crystal	system	method	remark	result
reaction Pt(CH3)3(Cp)* → Pt(cyclo[CCHCHCHCH])(CH3)3* + H* on Pt(111)	-	optB88-vdW//rev-vdW-DF2	the same calculation in rev-vdW-DF2 missed its lab check; the barrier may be too low, as DFT didn't follow the whole path	barrier height from the adsorbed reactant to the transition state 0.52 eV; E_a,app (from the gas-phase reactant) -0.76 eV
La2O3(0001) (hexagonal, hydroxylated, 10.0 OH/nm²)	surface O atom (bonded to H and 3 La; donating an H bond to S; 0.7 Å below the adsorbate-free surface's top heavy atom) beside reacted H2S (split into SH (on La) and H (on O)), surface coverage 0.83 nm⁻²	r2SCAN ΔSCF on r2SCAN+rVV10 geometries	its lab check passed, but had no case like this; one of several forms of this termination; the surface is metastable, as it has a lower form; other products may be lower; a little less sure, as it converged slowly	BE(O 1s) relative to E_vac of the surface prior to adsorption (single-line experimental calibration) 534.11 eV
a single Bi adatom on W(100)	-	r2SCAN+rVV10	this method missed its lab check on barriers; the slab's magnetism may be an artefact	lowest hopping diffusion barrier 0.959 eV; ΔE_hop, second easiest direction 1.225 eV
GeO2 film on the Ge(001) substrate in model 2	Ge dangling bond (backed by three Ge) (charge -1; 0.3 Å into the amorphous GeO2 from the interface; nearest its centre are Ge at 0.0 Å, Ge at 2.5 Å and Ge at 2.6 Å) in a stack	PBEsol on HSE06 geometries	atoms' shifts narrowly missed their lab check; one small model of the interface	defect-induced initial-state Ge 2p binding-energy shift for one atom 4.0 Å from the defect center (2nd highest value among 3 site types at that distance) -0.21 eV; initial-state Ge 2p BE shift due to the defect for the atom with the highest of 3 distinct values 4.0 Å from its center -0.13 eV; initial-state Ge 2p BE with the defect minus that without it, for one atom 4.1 Å from the defect center -0.27 eV; initial-state O 1s BE with the defect minus that without it, for one atom 4.1 Å from the defect center -0.12 eV